Calculated properties

At the GGA-PBEsol level, monoclinic Cu3PdSr4 (Pm) shows an average distance between Cu and its 3 nearest neighbours of 2.466 Å and an average distance between Pd and its 3 nearest neighbours of 2.530 Å.